Simulation summary

WC run on ordered Rb0.5Na0.5AgTe (No. 164) finished: formation enthalpy = -0.56 eV atom⁻¹
optB88-vdW run on In2AlGa3N6 (P1) (remark: doubtful: it includes the strain energy of another functional's geometry) finished: formation enthalpy = -0.56 eV atom⁻¹
PET-MAD-S 1.6 (machine-learned potential) run on calcium silver selenide (CaAg2Se2) (No. 164) finished: formation enthalpy = -1.00 eV atom⁻¹
GGA-PBEsol run on HfZrMo2Si2 (Cm) finished: formation enthalpy = -0.58 eV atom⁻¹
r²SCAN run on La2Cu intermetallic (No. 164) finished: formation enthalpy = 0.07 eV atom⁻¹
r²SCAN run on ordered MgS0.8Te0.2 (No. 160) finished: formation enthalpy = -1.50 eV atom⁻¹
r²SCAN run on AlInBSb3 (No. 156) finished: formation enthalpy = 0.16 eV atom⁻¹
SevenNet-0+D3(BJ) (machine-learned potential) run on ZrTeHCl (No. 160) finished: formation enthalpy = -1.13 eV atom⁻¹
N12 run on In5As3SO2 (Pmm2) finished: formation enthalpy = -0.45 eV atom⁻¹
TM run on Pt2AgAu5 intermetallic (No. 139) finished: formation enthalpy = 0.01 eV atom⁻¹
r²SCAN run on lithium vanadium osmium silicide (LiVOsSi) (No. 216) finished: formation enthalpy = -0.55 eV atom⁻¹
HSE run on barium gold thallium oxide (Ba2AuTlO4) (No. 123) (remark: doubtful: it includes the strain energy of another functional's geometry) finished: formation enthalpy = -1.58 eV atom⁻¹
GGA-PBEsol run on ordered Mg0.75Hg0.25S0.5Se0.5 (No. 160) finished: formation enthalpy = -1.01 eV atom⁻¹
r²SCAN run on lanthanum cobalt oxide (La6CoO12) (No. 148) finished: formation enthalpy = -3.01 eV atom⁻¹
GGA-PBEsol run on CrTaF6 (Fm-3m) finished: formation enthalpy = -2.62 eV atom⁻¹
HSE run on Y2AuCu intermetallic (No. 38) (remark: doubtful: it includes the strain energy of another functional's geometry) finished: formation enthalpy = -0.58 eV atom⁻¹
DFT-LDA run on BiLuSrBaO6 (No. 216) (remark: doubtful: it includes the strain energy of another functional's geometry) finished: formation enthalpy = -2.77 eV atom⁻¹
r²SCAN run on In2ZnGeN4 (No. 121) finished: formation enthalpy = -0.17 eV atom⁻¹
r²SCAN run on Ti4NbWAl6 (C2/m) finished: formation enthalpy = -0.38 eV atom⁻¹
GGA-PBEsol run on calcium aluminum selenide (CaAl2Se4) (No. 121) finished: formation enthalpy = -1.07 eV atom⁻¹
GAM run on zirconium tin sulfide (ZrSn3S8) (No. 166) finished: formation enthalpy = -0.41 eV atom⁻¹
GGA-PBEsol run on LaAu3Cu2 intermetallic (No. 191) finished: formation enthalpy = -0.37 eV atom⁻¹
optB88-vdW run on hafnium tantalum palladium silicide (Hf3TaPd2Si4) (No. 8) (remark: doubtful: it includes the strain energy of another functional's geometry) finished: formation enthalpy = -0.68 eV atom⁻¹
HSE run on Ga3B2Bi5 (No. 119) finished: formation enthalpy = 0.41 eV atom⁻¹
GGA-PBEsol run on Ta4NbMo7 intermetallic (No. 139) finished: formation enthalpy = -0.17 eV atom⁻¹
DFT-LDA run on HfGeP (No. 129) (remark: doubtful: it includes the strain energy of another functional's geometry) finished: formation enthalpy = -0.81 eV atom⁻¹
HSE run on MgK2BrClI2 (No. 71) finished: formation enthalpy = -1.74 eV atom⁻¹
vdW-DF2 run on Ga3P2As (No. 186) finished: formation enthalpy = -0.36 eV atom⁻¹
MACE-MPA-0 (machine-learned potential) run on Mg3Y2La (P4/mmm) finished: formation enthalpy = -0.11 eV atom⁻¹
SG4 run on AlSBr (No. 156) (remark: doubtful: it includes the strain energy of another functional's geometry) finished: formation enthalpy = -1.08 eV atom⁻¹
mBEEF run on ordered In0.8Ga0.2As0.8Sb0.2 (No. 160) finished: formation enthalpy = -0.28 eV atom⁻¹
optB88-vdW run on BaHOI (No. 186) finished: formation enthalpy = -2.17 eV atom⁻¹